Simulation summary

RbBa₃Bi₄O₁₂ (R32)
functional: r2SCAN
magnetic moment: 0.0 μB per atom

Ho₂ZnTiO₆ (P2₁/c)
functional: PBEsol
remark: 4f moments left out
magnetic moment: 0.0 μB per atom

LiReGa₂ (I4/mmm)
functional: r2SCAN
magnetic moment: 0.0 μB per atom

BaCdSiTe₄ (I4̄)
functional: r2SCAN+rVV10
magnetic moment: 0.0 μB per atom

CaPdIn₂ (Cmcm)
functional: r2SCAN
magnetic moment: 0.0 μB per atom

NaLi₂P₂ (I4/mmm)
functional: r2SCAN
magnetic moment: 0.0 μB per atom

cristobalite-type boron phosphate
functional: r2SCAN
magnetic moment: 0.0 μB per atom

TaNiP₂ (Pnma)
functional: r2SCAN
magnetic moment: 0.0 μB per atom

LiPtSb (P63mc)
functional: r2SCAN
magnetic moment: 0.0 μB per atom

cesium manganese bromide (CsMnBr₃) (P6₃/mmc)
functional: r2SCAN+U+rVV10
magnetic moment: 0.0 μB per atom

SrAlSn (P3m1)
functional: r2SCAN
magnetic moment: 0.0 μB per atom

PdRhO₂ (P6₃/mmc)
functional: r2SCAN
magnetic moment: 0.0 μB per atom

Th₅P₆ (C2/m)
functional: r2SCAN
magnetic moment: 0.0 μB per atom

TeSeO4 (P21)
functional: r2SCAN+rVV10
magnetic moment: 0.0 μB per atom

KNb₂ReSe₆ (P6̄)
functional: r2SCAN+rVV10
magnetic moment: 0.0 μB per atom

Tl₂Ti₂O₅ (C2/m)
functional: r2SCAN
magnetic moment: 0.0 μB per atom

Zr₂BN (Cmcm)
functional: r2SCAN
magnetic moment: 0.0 μB per atom

Na₂RuONBr₅ (Pmn2₁)
functional: r2SCAN+rVV10
magnetic moment: 0.0 μB per atom

CaMgIn₂ (Fm3̄m)
functional: PBEsol
magnetic moment: 0.0 μB per atom

LiBeGe (P6̄m2)
functional: PBE
magnetic moment: 0.0 μB per atom

TiCoAs2 (P-3m1)
functional: r2SCAN
magnetic moment: 0.3 μB per atom

Sc₂Zr₄NbIr₃ (P4/mbm)
functional: r2SCAN
magnetic moment: 0.0 μB per atom

Ca₄Ni₅N₅ (P4/m)
functional: r2SCAN+rVV10
magnetic moment: 0.0 μB per atom

Li₂Lu₅H₂Te₆ (P3̄m1)
functional: r2SCAN
magnetic moment: 0.0 μB per atom

Ag₂CuTaSe₄ (P4̄2m)
functional: r2SCAN
magnetic moment: 0.0 μB per atom

CsNi2P2 (I4/mmm)
functional: r2SCAN
magnetic moment: 0.0 μB per atom

NaLi₂AsS₄ (I4̄2m)
functional: r2SCAN
magnetic moment: 0.0 μB per atom

RaZrS3 (Pm-3m)
functional: r2SCAN+rVV10
magnetic moment: 0.0 μB per atom

LiMg₂Ga₂ (R3̄m)
functional: PBEsol
magnetic moment: 0.0 μB per atom

NaRaCoH₆ (F4̄3m)
functional: r2SCAN
magnetic moment: 0.0 μB per atom

AcAuHg (P6̄m2)
functional: PBE
magnetic moment: 0.0 μB per atom

La₂ZnGaI (P6̄m2)
functional: r2SCAN
magnetic moment: 0.0 μB per atom